| Formula | Space group | System | Functional | Remark | Calculated band-gap energy [eV] | experimental value |
|---|---|---|---|---|---|---|
| CaMoSe₄ | I4₁/a, tetragonal | - | WC | doubtful: the gap is so narrow that the bands may be crossed or inverted | 0.11 | - |
| Hg₂Ag₃ | C2/m, monoclinic | on the lattice of Au2Ag3 | r²SCAN | - | 0.00 | - |
| Al3NPSb | Cm | - | PBEsol | doubtful: it relaxed to a cell whose proportions differ from the given one's by over 8% | 0.00 | - |
| RuAsTe | P2₁/c, monoclinic | +5.4% shear strain between [100] and [010] | PBEsol | - | 0.76 | - |
| CsCl-type NiMn | - | +1.5% uniaxial strain along [001] | HSE06 | - | 0.00 | unstrained NiMn (L1_0, P4/mmm): band gap 0 eV (a metal, no gap) |
| ZrHfGe2O8 | Immm | at 5 GPa | WC | - | 1.54 | - |
| BaMg2O3 | Immm | +1.6% biaxial strain in the (100) plane | LDA | - | 3.06 | - |
| Y₂Hf₂O₇ | C2/m, monoclinic | - | mBJ | - | 6.60 | - |
| TiNbCu3Al | Amm2 | on the lattice of TiNbRu3Al | HSE06 | - | 0.00 | - |
| rock-salt MgSe | Fm-3m | -2.25% uniaxial strain along [111], other dimensions held | HSE06 | - | 2.54 | unstrained MgSe (zinc blende, F-43m): band gap 4.05 eV (300 K) |
| AgAuSb | P4/nmm, tetragonal | - | TPSS | - | 0.00 | - |
| PtRhAl₂ | I4/mmm, tetragonal | - | HSE06 | - | 0.00 | - |
| ZrPdNiAl | F4̄3m, cubic | - | r²SCAN | - | 0.00 | - |
| BeZn₃Se₂Te₂ | Pmm2, orthorhombic | - | r2SCAN-L | - | 1.69 | - |
| ordered Sc₀.₈Al₀.₂N | Immm, orthorhombic | - | HISS | - | 1.83 | - |
| Ni₂CuTi | I4/mmm, tetragonal | - | MVS | - | 0.00 | - |